Calculated properties

With HSE06, we obtain for Na substituting for K in KHS [R3m] (1 in 12) (remark: doubtful: it includes the strain energy of another functional's geometry) a substitution energy E_sub of 0.45 eV. Calculations on the (112̄0) surface of Ca₂LuSbO₆ [#148] (5.7 Å thick film) with PBEsol+D3 yield an EA of 2.92 eV. Calculations on the (001) surface of ZrCoGe [#62] (10.7 Å thick film) with PET-OMat-S (machine-learned potential) yield a specific surface energy of 2.11 J/m^2. Calculations on W5Mo7 [C2/m] with r2SCAN yield a calculated energy band gap of 0.00 eV.